Simulation summary

formula  method  remark  result
WSe2 (2H, freestanding monolayer, 4% biaxial tension) with Re in place of one W atom  HSE06  depends on the cell's size; a hybrid suits the metal reservoir poorly; a lower bound, as the guest's own compounds aren't counted; not checked against measurements  formation energy of the neutral defect (W-rich, Re from hcp Re) 1.34 eV; formation energy of the neutral defect (Se-rich, Re from hcp Re) -0.46 eV
MoS2 (2H, freestanding monolayer, 2% biaxial tension) with Ta in place of one Mo atom  r2SCAN+rVV10  a lower bound, as the guest's own compounds aren't counted; not checked against measurements  ΔE_f, neutral charge state, Mo-rich, Ta supplied by bcc Ta -0.68 eV; ΔE_f, neutral charge state, S-rich, Ta supplied by bcc Ta -3.42 eV